Simulation summary

amorphous SiO2 with a surface OH density of 4.1 nm⁻², band of the N-C stretch of CH3 bonded to N (mixed with the N-C stretch of CH2 bonded to C and N; one mode per cell) at the reacting site after the step O-H* + (O)2Hf(NEtMe)2* → (O)3Hf(NEtMe)* + HNEtMe (earlier: Hf(NEtMe)4 binds at O-H and loses NEtMe as HNEtMe, then the grafted group loses NEtMe as HNEtMe to another O-H), lateral cell size 1.5 nm² | DFT (PBEsol) (remark: one small patch, and a learned potential made the glass; the product may have lower forms) | average length of the stretching bonds: 1.449 Å
pristine Ru(0001) slab, band of the symmetric Ru-Si stretch of SiH bonded to three Ru (one mode per cell) at the reacting site after the step SiH3(NiPr2) → SiH3* + NiPr2*, lateral cell size 1.0 nm² | rev-vdW-DF2 (remark: the product may have lower forms) | average length of the stretching bonds: 2.348 Å
β-Si3N4(10-10) functionalized with NH2 at 4.5/nm² and NH at 4.5/nm², band of the antisymmetric C-H stretch of CH3 bonded to Si (6 modes per cell) at the reacting site after the step N-H* + SiMe3(NMe2) → N-SiMe3* + HNMe2, lateral cell size 1.3 nm² | HSE06-D3(BJ) (remark: the product may have lower forms) | average length of the stretching bonds: 1.093 Å
clean monoclinic HfO2(-111) surface, band of the Hf-O stretch of O bonded to Hf and Mo (mixed with the Mo-Cl stretch of Cl bonded to Mo; one mode per cell) at the reacting site after the step MoCl5 → MoCl4* + Cl*, lateral cell size 1.3 nm² | rev-vdW-DF2 (remark: the product may have lower forms) | average length of the stretching bonds: 2.221 Å